DFT results

ScBiS2 (space group P1) by r2SCAN (remark: doubtful) -> mean electronic relative permittivity 9.859, long-wavelength refractive index (mean over directions) 3.140
LiBaP (space group P-6m2) by PBEsol (remark: doubtful) -> mean electronic relative permittivity 9.597, long-wavelength refractive index (mean over directions) 3.098
chalcopyrite magnesium silicon arsenide by PBEsol (remark: doubtful) -> mean electronic relative permittivity 10.27, long-wavelength refractive index (mean over directions) 3.205
CdC2N2Se2 (space group C2/c) by PBEsol -> mean electronic relative permittivity 4.293, long-wavelength refractive index (mean over directions) 2.072
cubic strontium hexafluorogermanate (space group Fm$\bar{3}$m), +1.2% equibiaxial strain in (111) by PBEsol -> mean electronic relative permittivity 1.874, long-wavelength refractive index (mean over directions) 1.369, birefringence (extraordinary less ordinary index) -0.005, lowest optical phonon at the zone centre (negative if imaginary) -26.15 cm⁻¹
cubic Ba$_{6}$O$_{8}$Zr (space group Fm$\bar{3}$m) by SOGGA -> mean electronic relative permittivity 4.012, long-wavelength refractive index (mean over directions) 2.003, birefringence (extraordinary less ordinary index) 0.000
triclinic Bi$_{2}$CaMg$_{3}$N$_{6}$ (space group P1) by PBEsol (remark: doubtful) -> mean electronic relative permittivity 7.660, long-wavelength refractive index (mean over directions) 2.768
A-type yttrium oxide, +2.4% equibiaxial strain in (0001) by LDA -> mean electronic relative permittivity 4.503, long-wavelength refractive index (mean over directions) 2.122, birefringence (extraordinary less ordinary index) -0.021 [experimental value: unstrained Y2O3 (Ia-3): electronic permittivity 3.7 (from n squared), refractive index 1.92 (at 589 nm)]
trigonal Ge$_{2}$Se$_{3}$Sr (space group P$\bar{3}$m1) by r2SCAN (remark: doubtful) -> mean electronic relative permittivity 13.28, long-wavelength refractive index (mean over directions) 3.644
tetragonal BiCa$_{2}$Rb$_{2}$Sb (space group P4mm), uniaxial strain ε = -3% along [100] by PBEsol (remark: doubtful) -> mean electronic relative permittivity 6.595, long-wavelength refractive index (mean over directions) 2.568
BaInSb (space group P3m1) by PBEsol (remark: doubtful) -> mean electronic relative permittivity 24.51, long-wavelength refractive index (mean over directions) 4.951
monoclinic AsAuKRb (space group P2$_{1}$/m), -2.25% equibiaxial strain in (010) by PBEsol (remark: doubtful) -> mean electronic relative permittivity 7.186, long-wavelength refractive index (mean over directions) 2.681
tetragonal BiOSbSr$_{4}$ (space group I4mm) by r2SCAN+D3(BJ) -> mean electronic relative permittivity 7.594, long-wavelength refractive index (mean over directions) 2.756
davemaoite (calcium metasilicate) (space group Pm$\bar{3}$m), uniaxial strain ε = +1% along [001] by AK13 -> mean electronic relative permittivity 3.483, long-wavelength refractive index (mean over directions) 1.866, birefringence (extraordinary less ordinary index) 0.005 [experimental value: unstrained CaSiO3 (wollastonite, P-1): refractive index 1.63 (at 589 nm, single value), size of the birefringence 0.014 (at 589 nm, gamma minus alpha)]
double perovskite AlH$_{6}$LiNa$_{2}$ by PBEsol -> mean electronic relative permittivity 3.772, long-wavelength refractive index (mean over directions) 1.942, birefringence (extraordinary less ordinary index) 0.000
Cu2ZnSiS4 (space group Pmn21), +2.25% uniaxial strain along [001], other dimensions held by PBEsol (remark: doubtful) -> mean electronic relative permittivity 7.729, long-wavelength refractive index (mean over directions) 2.780
triclinic Ag$_{2}$Br$_{2}$Cl$_{4}$InLi (space group P1) by r2SCAN+D4 -> mean electronic relative permittivity 3.564, long-wavelength refractive index (mean over directions) 1.888
tetragonal BInN$_{2}$ (space group P$\bar{4}$m2) by EV93 (remark: doubtful) -> mean electronic relative permittivity 7.682, long-wavelength refractive index (mean over directions) 2.772
Cs2TlCl5 (space group I4mm) by HLE16 -> mean electronic relative permittivity 2.356, long-wavelength refractive index (mean over directions) 1.535
tetragonal AcCaGaO$_{4}$ (space group I4mm) by AM05 -> mean electronic relative permittivity 4.389, long-wavelength refractive index (mean over directions) 2.095, birefringence (extraordinary less ordinary index) 0.010
CaMgC3 (space group Pmn21) by r2SCAN -> mean electronic relative permittivity 5.830, long-wavelength refractive index (mean over directions) 2.415
tetragonal Ga$_{2}$STe$_{2}$ (space group I4$_{1}$md) by PBEsol (remark: doubtful) -> mean electronic relative permittivity 7.555, long-wavelength refractive index (mean over directions) 2.749
orthorhombic K$_{2}$O$_{2}$Pd (space group Immm) by r2SCAN+D3(BJ) -> mean electronic relative permittivity 4.025, long-wavelength refractive index (mean over directions) 2.006
trigonal Be$_{2}$HgTe$_{4}$Zn (space group P3m1) by PBEsol+U (remark: doubtful) -> mean electronic relative permittivity 9.222, long-wavelength refractive index (mean over directions) 3.037